- Ga1 P1, arsenic at the gallium position, charge -1, spin 1/2, about C3v symmetry, nucleus: P with 4 Ga at 2.36 Å, 5.91 Å from the atom with the most spin, mean of 6 alike: r2SCAN on HSE06 geometries (remark: the isotropic part lacks core polarization) isotropic ³¹P hyperfine coupling a 21.8 MHz, axial ³¹P hyperfine coupling b (A∥ = a + 2b) 1.29 MHz